* monoclinic SnZnO$_2$ [P2$_1$/m, No. 11]: PBE+D3(BJ) hole mass (harmonic mean over directions) 1.351 m_e
* rhombohedral Ir$_3$VO$_6$ [R3, No. 146]: PBEsol net moment 0.20 μB/atom
* monoclinic Ti$_3$Ni$_3$Al$_2$ [Pm, No. 6], +2% biaxial strain in the (001) plane: MEAM (force field) energy relative to the unstrained cell 7.639 meV/atom, mean in-plane stress, positive in tension 4.314 GPa
* hexagonal Ca$_2$Cd$_2$AlAs [P$\bar{6}$, No. 174], -1% biaxial strain in the (0001) plane: PBEsol strain normal to the (0001) plane 0.930 %
* rock salt NdS, -1.2% uniaxial strain along [001]: HSE06 net moment 1.55 μB/atom
* rhombohedral RuCoSi$_4$ [R$\bar{3}$m, No. 166], at 2 GPa: PBE volume 13.8 Å³/atom
* rhombohedral CuGaC$_2$O$_6$ [R$\bar{3}$, No. 148]: MACE-MPA-0 (machine-learned potential) volume 10.1 Å³/atom
* Cs2CdSe2O6 [R-3m]: LDA theoretical smallest direct gap 4.043 eV
* trigonal AlBN$_2$ [P3m1, No. 156], -2% uniaxial strain along [11-20]: HSEsol theoretical smallest direct gap 6.384 eV
* orthorhombic Ru$_4$Rh$_2$CoNiAl$_8$ [Cmmm, No. 65]: WC theoretical band gap 0.00 eV
* monoclinic TiGeSi [P2, No. 3]: PBE shortest distance from Si to its first shell of neighbours 2.587 Å, longest distance from Si to its first shell of neighbours 3.297 Å
* cubic ScAs [Fm$\bar{3}$m, No. 225], at 16 GPa: r2SCAN density of states within about 0.2 eV of the Fermi level 0.113 states/eV per atom
* tetragonal HfZrO$_4$ [P$\bar{4}$m2, No. 115], -3% biaxial strain in the (100) plane: GW (G0W0@PBE) theoretical smallest direct gap 5.771 eV
* rhombohedral Sn$_3$Si$_4$Ge$_7$ [R3m, No. 160], +1% biaxial strain in the (0001) plane: r2SCAN volume 24.8 Å³/atom
* orthorhombic TiSnS$_4$ [Imma, No. 74], -0.5% uniaxial strain along [010]: PBE volume 22.4 Å³/atom
* hexagonal WVMo$_2$S$_8$ [P$\bar{6}$m2, No. 187]: LDA density of states within about 0.4 eV of the Fermi level 0.229 states/eV per atom, largest spin moment on one atom 0.028 μB
* Te-I, -2.4% biaxial strain in the (0001) plane: PBE+D3 energy relative to the unstrained cell 6.272 meV/atom, mean in-plane stress, positive in tension -1.292 GPa
* trigonal LaGdO$_3$ [P3m1, No. 156]: PBEsol hole mass (harmonic mean over directions) 1.259 m_e, largest spin moment on one atom 6.779 μB
* rhombohedral MgSc$_4$CdAl$_2$ [R$\bar{3}$m, No. 166]: LDA (remark: without LO-TO splitting) top optical phonon 289 cm-1
* Mg3ZnO4 [R-3m]: PW91 (remark: doubtful: it includes the strain energy of another functional's geometry) energy relative to the Cmmm structure 2.52 meV/atom
* rhombohedral Li$_2$Nb$_2$O$_3$S$_3$ [R3, No. 146]: PBEsol lattice constant a 5.662 Å, lattice constant c 15.79 Å, density 3.908 g/cm³, mean distance to the nearest neighbour 2.113 Å
* rhombohedral Ag$_3$Au$_3$Sn$_2$ [R$\bar{3}$m, No. 166]: PET-OMat-S (machine-learned potential) volume 19.9 Å³/atom
* hexagonal GdNiP [P6$_3$/mmc, No. 194]: PBE+U net moment 2.42 μB/atom
* monoclinic SnSi$_5$Ge$_6$ [Pm, No. 6]: GFN1-xTB (tight binding) longitudinal speed of sound in a polycrystal 5.477 km/s, transverse speed of sound in a polycrystal 2.956 km/s, elastic Debye temperature 341.6 K
* rhombohedral TiSiC$_2$ [R3m, No. 160], +1% biaxial strain in the (0001) plane: HSEsol theoretical band gap 2.05 eV
* tetragonal NaNbO$_2$S [P4/mmm, No. 123], at 15 GPa: BLYP theoretical smallest direct gap 0.855 eV
* TaWS$_4$, 2D form, -3% biaxial strain in its plane: PBE mean distance to the nearest neighbour 2.419 Å, height between the outermost atoms 3.210 Å, shortest distance from Ta to its first shell of neighbours 2.438 Å, longest distance from Ta to its first shell of neighbours 2.456 Å
* rhombohedral Pb$_2$ZrTiO$_6$ [R3m, No. 160], +1% biaxial strain in the (0001) plane, other dimensions held: PBE hole mass (harmonic mean over directions) 0.734 m_e, energy relative to the unstrained cell 2.551 meV/atom, mean in-plane stress, positive in tension 2.878 GPa
* CoCu2Ni [Cmmm], on the lattice of CoPt2Ni: PBE mean distance to the nearest neighbour 2.652 Å, mean distance from the Cu site to its 12 nearest neighbours 2.671 Å
* NbS2, sheet, on the lattice of VS2: PET-OMat-S (machine-learned potential) (remark: without LO-TO splitting) top optical phonon 430 cm-1
* Hf3ZrO8 [Amm2], +2% uniaxial strain along [001], other dimensions held: PBEsol energy relative to the unstrained cell 3.833 meV/atom, uniaxial stress, positive in tension 5.894 GPa
* trigonal CuGaO$_2$ [P3m1, No. 156]: PBE energy of formation -1.04 eV/atom